First-principles data

compound & symmetry & functional & crystallographic density Dx [g cm⁻³] & E_compound − E_competing phases [meV/atom] & cohesive energy per atom [eV per atom] & D(EF) [per eV per atom] \\
\hline
Ga8Ge & Fmmm & r²SCAN & 6.41 & 136 & 2.82 & 0.39 \\